Calculated properties

crystal  case  functional  remark  result
outward F diffusion at Al<sub>3</sub>Sc(111) (Al/Sc termination)  F areal density 1.1 nm⁻², from the energetically preferred site 2.15–4.3 Å below the surface to that in the top 2.15 Å  BEEF-vdW on rescaled rev-vdW-DF2 geometries  not checked against measurements  overall barrier height excluding zero-point energy 0.13 eV
InGaZnO4 (R3m) with Sb on 11.1% of the Ga sites (1.4×10²¹ cm⁻³)  crystal with Ga and Zn in separate layers, periodic array of neutral dopants, at the undoped r2SCAN lattice, no spin-orbit coupling  DFT-r2SCAN  not checked against measurements  calculated mean energy of the Sb s level in the gap (above the valence band edge) 1.65 eV; calculated bottom of the Sb s level in the gap (above the valence band edge) 1.46 eV; calculated top of the Sb s level in the gap (above the valence band edge) 1.75 eV; filling of the Sb s level in the gap 100 %; share on Sb of the Sb s level in the gap 30 %
peroxo defect of charge +2 arising from hole self-trapping in noncrystalline Ga-Zn oxide (Ga:Zn molar ratio 2:1)  charge +2, as a peroxide ion, with O bonded to Zn at 1.98 Å, Zn at 1.99 Å, Zn at 2.21 Å, and O bonded to Ga at 1.96 Å, Zn at 1.97 Å  DFT-r2SCAN  a learned potential made the glass; the holes would rather be in the valence band  bond distance R_O–O 1.512 angstrom; highest harmonic wavenumber of the defect with the host atoms frozen 836 1/cm; average Bader charge of those O atoms -0.70 e
alpha-quartz SiO<sub>2</sub>  C–F defect pair (C<sub>Si</sub>–F<sub>O</sub>), most favourable atomic arrangement for each defect charge  DFT-HSE06  the supercell may bias an open shell's anisotropy; its two charges lie on unlike sites or axes; not checked against measurements  thermodynamic transition level ε(+1/0) relative to the valence band maximum at a hydrostatic volumetric strain of -1.5% 5.048 eV; thermodynamic transition level ε(+1/0) relative to the valence band maximum at a hydrostatic volumetric strain of +1.5% 4.940 eV; ε(+1/0) − E<sub>VBM</sub> at -2% biaxial (001) strain 5.172 eV; ε(+1/0) − E<sub>VBM</sub> at +2% biaxial (001) strain 4.809 eV; defect level E(+1/0) − E<sub>v</sub> in the most stable orientation, uniaxially stressed along [100] to -1% strain 5.060 eV; defect level E(+1/0) − E<sub>v</sub> in the most stable orientation, uniaxially stressed along [100] to +1% strain 4.951 eV